Computed values

formula; system; method; density ρ [g cm⁻³]; effective frequency of polar phonons polarized perpendicular to c [cm-1]; effective polar-mode frequency along the c-axis [cm-1]
wurtzite GaN alloyed with Zn and Hf at 8.33% and 8.33% of the cation sites, respectively; cell and ions relaxed to zero stress, single Ga40Zn4Hf4N48 SQS cell; r2SCAN+rVV10; 6.586; 538; 474